Crystal, Space group, Functional, Lowest zone-center optical phonon frequency (negative if imaginary) [cm⁻¹]
Mg₄LaAg, #123, MACE-MPA-0 (machine-learned potential), 56.82